formula	symmetry	system	method	remark	volume [Å³ per atom]
monoclinic Pt2AgAu intermetallic	P2/m, monoclinic	(001) in-plane biaxial strain of +2%	rev-vdW-DF2	-	16.5
monoclinic Mn6Se4TeS	Cm, monoclinic	-	r²SCAN	-	26.3
monoclinic V6C3N2	C2/m, monoclinic	-	GGA-PBEsol	-	9.3
hexagonal Ca2Cu2SiGe	P-6m2, hexagonal	-	HSE12+SOC	doubtful: it relaxed to a cell whose proportions differ from the given one's by over 8%	21.0
GaAl4N5	Immm	-1.5% uniaxial strain along [010]	PET-OMat-S (machine-learned potential)	-	8.6
tetragonal indium gallium aluminum phosphide In2GaAlP4	P-4m2, tetragonal	-	r²SCAN	-	22.9
trigonal tin bismuth sulfide SnBi4S7	P-3m1, trigonal	+2.4% uniaxial strain parallel to [11-20]	r2SCAN+rVV10	-	26.0
hexagonal hafnium ruthenium carbide HfRuC	P-62m, hexagonal	-	MS0	-	12.2
monoclinic Si2Se	P2_1/m, monoclinic	-	rVV10	-	23.3
trigonal rubidium thallium hafnium fluoride RbTlHfF6	P312, trigonal	-	r²SCAN	-	21.4
rhombohedral In3GaNSb3	R3m, rhombohedral	-	GGA-PBEsol	-	27.9
orthorhombic zirconium ruthenium tin germanide Zr3Ru6Sn2Ge	Immm, orthorhombic	-	HSE	-	16.0
monoclinic Hg3As2I2	C2/m, monoclinic	under an applied pressure of 2 GPa	MACE-MPA-0+D3(BJ) (machine-learned potential)	-	28.7
CaCd4Zn2	I4/mmm	-	HISS	-	21.1
tetragonal CsRbBr2F2	I4mm, tetragonal	under an applied pressure of 2 GPa	r²SCAN	-	26.7
tetragonal LiAgZnSiSe4	I-4, tetragonal	-	HSE	-	23.5